DFT results

| compound | system | functional | remark | quadrupole coupling C_Q of ¹⁷O [MHz] |
|---|---|---|---|---|
| low-density a-InGaZnO4 model with ρ = 5.53 g·cm⁻³ | O atom (bonded to 2 In, 1 Ga and 1 Zn; 2.98 Å from the defect) at an O vacancy holding two H (charge 0; as two H on metals; the missing O was bonded to 2 In and 2 Zn; nearest metals In at 2.0 Å, Zn at 2.2 Å, In at 2.3 Å, Zn at 2.5 Å and Zn at 3.5 Å) | HSE06 on r2SCAN geometries | such values missed their lab check; a learned potential made the glass | -2.56 |